{"compound": "NiPtSb4", "space_group": "P2/m, No. 10", "system": "neutral Pt-on-Sb antisite defect (next to 2 Ni, 1 Pt and 1 Sb), 24-atom host supercell", "method": "DFT (r2SCAN)", "near-Fermi-level density of states (DOS, window half-width ≈ 0.4 eV) [states/eV per atom]": 0.361}
{"compound": "Ga2PtIrBa", "space_group": "P4/nmm, No. 129", "method": "r²SCAN+SOC", "near-Fermi-level density of states (DOS, window half-width ≈ 0.4 eV) [states/eV per atom]": 0.436}
{"compound": "ScZr2Au6", "space_group": "C2/m", "method": "BEEF-vdW", "near-Fermi-level density of states (DOS, window half-width ≈ 0.4 eV) [states/eV per atom]": 0.483}
{"compound": "FeV11", "space_group": "C2/m, No. 12", "method": "DFT (PBEsol)", "near-Fermi-level density of states (DOS, window half-width ≈ 0.4 eV) [states/eV per atom]": 1.335}
{"compound": "Cr3Ir", "space_group": "Pm-3n", "method": "DFT (r2SCAN)", "near-Fermi-level density of states (DOS, window half-width ≈ 0.4 eV) [states/eV per atom]": 1.303}
{"compound": "Ca5AuZn4", "space_group": "P4/mmm", "system": "neutral Zn vacancy (site 1 of 2), 40-atom cell", "method": "DFT-LDA", "near-Fermi-level density of states (DOS, window half-width ≈ 0.4 eV) [states/eV per atom]": 0.692}
{"compound": "ordered Ba0.5Sr0.5PdP", "space_group": "P-3m1, No. 164", "system": "substitutional Se on the P site, 1/8 substitution", "method": "DFT (r2SCAN)", "near-Fermi-level density of states (DOS, window half-width ≈ 0.4 eV) [states/eV per atom]": 0.495}
{"compound": "Ge2BiGaTe5", "space_group": "R3m", "system": "neutral Ge vacancy (site 2 of 2), 36-atom cell", "method": "hybrid DFT (HSE06)", "near-Fermi-level density of states (DOS, window half-width ≈ 0.4 eV) [states/eV per atom]": 0.254}
{"compound": "SnInPt4Ba2", "space_group": "P-3m1, No. 164", "method": "DFT (PBEsol)", "near-Fermi-level density of states (DOS, window half-width ≈ 0.4 eV) [states/eV per atom]": 0.446}
{"compound": "AgAu2", "space_group": "I4/mmm, No. 139", "system": "substitutional Cd on the Ag site, 1/9 substitution", "method": "DFT (r2SCAN)", "near-Fermi-level density of states (DOS, window half-width ≈ 0.4 eV) [states/eV per atom]": 0.272}
{"compound": "B2 RuTi", "system": "substitutional Hf on the Ru site, 1/16 substitution", "method": "vdW-DF3-opt1", "near-Fermi-level density of states (DOS, window half-width ≈ 0.4 eV) [states/eV per atom]": 0.493}
{"compound": "Pt6RhCo3La2", "space_group": "C2/m, No. 12", "method": "hybrid DFT (HSE06)", "remark": "not the ground state; doubtful: the cell isn't fully relaxed", "near-Fermi-level density of states (DOS, window half-width ≈ 0.4 eV) [states/eV per atom]": 0.334, "spin polarisation near the Fermi level [%]": -16.56, "maximum atom-resolved spin moment [μ_B]": 2.529, "formation energy referenced to the Cmmm phases of LaRh2Pt3 and LaCo2Pt3 [meV per atom]": -22.33}
{"compound": "ordered PtSSe0.5Te0.5", "space_group": "P3m1, No. 156", "system": "neutral Se vacancy defect (site 1 of 2), 36-atom host supercell", "method": "DFT (r2SCAN)", "near-Fermi-level density of states (DOS, window half-width ≈ 0.4 eV) [states/eV per atom]": 0.245}
{"compound": "Al3Pt4ScLa2", "space_group": "C222, No. 21", "method": "hybrid DFT (HSE06)", "near-Fermi-level density of states (DOS, window half-width ≈ 0.4 eV) [states/eV per atom]": 0.558}
{"compound": "Mo3TaSi2Ge6", "space_group": "Pm, No. 6", "system": "substitutional W on the Mo site (next to 5 Ge and 4 Si), 1/6 substitution", "method": "DFT (PBEsol)", "near-Fermi-level density of states (DOS, window half-width ≈ 0.4 eV) [states/eV per atom]": 0.222}
{"compound": "AlWO4", "space_group": "Cmmm, No. 65", "system": "substitutional Ta on the W site, 1/4 substitution", "method": "DFT (r2SCAN)", "remark": "doubtful: the cell's symmetry or starting geometry may have kept it from a lower structure", "near-Fermi-level density of states (DOS, window half-width ≈ 0.4 eV) [states/eV per atom]": 0.188}
{"compound": "SrIr2In2", "space_group": "P4/nmm", "method": "HSE12s", "near-Fermi-level density of states (DOS, window half-width ≈ 0.4 eV) [states/eV per atom]": 0.338}
{"compound": "B2 InY", "method": "rMS-RPBEl", "near-Fermi-level density of states (DOS, window half-width ≈ 0.4 eV) [states/eV per atom]": 0.583}
{"compound": "Zn2Se3O", "space_group": "Pn-3m, No. 224", "method": "mBEEF", "near-Fermi-level density of states (DOS, window half-width ≈ 0.4 eV) [states/eV per atom]": 0.656}
{"compound": "PtSn2Ti6", "space_group": "P-62m, No. 189", "method": "MGGAC", "near-Fermi-level density of states (DOS, window half-width ≈ 0.4 eV) [states/eV per atom]": 0.913}
{"compound": "Pd5Ge", "space_group": "C2/m, No. 12", "system": "substitutional Ag on the Pd site (next to 2 Ge and 9 Pd), 1/30 substitution", "method": "DFT (PBEsol)", "near-Fermi-level density of states (DOS, window half-width ≈ 0.4 eV) [states/eV per atom]": 0.699}
{"compound": "2H-tantalum disulfide", "system": "substitutional Mo on the Ta site, 1/8 substitution", "method": "DFT (r2SCAN)", "remark": "doubtful: the cells may differ in a second way, such as a distortion that only some of them made, so their differences needn't come from the stated change", "near-Fermi-level density of states (DOS, window half-width ≈ 0.4 eV) [states/eV per atom]": 0.556}
{"compound": "AlPd6Ba2B", "space_group": "C2/m, No. 12", "system": "neutral H in an interstitial position, 30-atom host supercell", "method": "DFT (r2SCAN)", "near-Fermi-level density of states (DOS, window half-width ≈ 0.4 eV) [states/eV per atom]": 0.372}
{"compound": "NbAuAl", "space_group": "P63/mmc", "system": "neutral Nb vacancy, 36-atom cell", "method": "WC", "near-Fermi-level density of states (DOS, window half-width ≈ 0.4 eV) [states/eV per atom]": 0.705}